Calculated properties

gas-phase reaction Li(NH2) → Li + NH2 | a collision-limit estimate on CCSD(T)//PBE0-D3(BJ) (remark: not checked against measurements) | upper bound on log10(k∞/s⁻¹) at 200 °C: -17.6 | upper bound on log10(k∞/s⁻¹) at 300 °C: -11.8 | upper bound on log10(k∞/s⁻¹) at 400 °C: -7.7
gas-phase reaction Te(nPr)Cl → TeCl + nPr | a collision-limit estimate on r2SCAN-D4//PBE0-D3(BJ) (remark: not checked against measurements; spin-orbit coupling is treated only roughly) | upper bound on log10(k∞/s⁻¹) at 200 °C: -3.0 | upper bound on log10(k∞/s⁻¹) at 300 °C: 0.8 | upper bound on log10(k∞/s⁻¹) at 400 °C: 3.4
gas-phase reaction ZrCl2 → ZrCl + Cl | a collision-limit estimate on PBE0-D3(BJ) (remark: not checked against measurements; a ground state's spin is unsure; spin-orbit coupling is treated only roughly) | upper bound on log10(k∞/s⁻¹) at 200 °C: -40.8 | upper bound on log10(k∞/s⁻¹) at 300 °C: -30.9 | upper bound on log10(k∞/s⁻¹) at 400 °C: -23.9
gas-phase reaction TeCl(OiPr) → TeCl + OiPr | a collision-limit estimate on ωB97M(2)//PBE0-D3(BJ) (remark: not checked against measurements; spin-orbit coupling is treated only roughly) | upper bound on log10(k∞/s⁻¹) at 200 °C: -7.7 | upper bound on log10(k∞/s⁻¹) at 300 °C: -3.2 | upper bound on log10(k∞/s⁻¹) at 400 °C: 0.0